| formula | space group | system | functional | remark | volume [Å³/atom] |
|---|---|---|---|---|---|
| TiIrCuAl5 | P3m1 | +3% isotropic strain within the (0001) plane | DFT-r2SCAN | - | 15.8 |
| LaLuGeN2O2 | P3m1 | - | DFT-PBEsol | - | 16.2 |
| MgAu2SnS4 | I-42m | - | DFT-r2SCAN | - | 23.4 |
| K2TlInSb2 | Cm | - | TPSSh | - | 37.9 |
| CuAl3As2S2 | P-4m2 | - | PET-OMat-S (machine-learned potential) | - | 21.0 |
| KFeSe2 | C2/c | -0.75% isotropic strain within the (001) plane | DFT-PBEsol | - | 25.3 |
| Y2FeC2 | C2/m | -1.5% biaxial strain in the (001) plane | DFT-PBEsol | - | 14.8 |
| BaCaNi2Si2 | P4mm | - | MACE-MPA-0 (machine-learned potential) | doubtful: it relaxed to a cell whose proportions differ from the given one's by over 8% | 22.9 |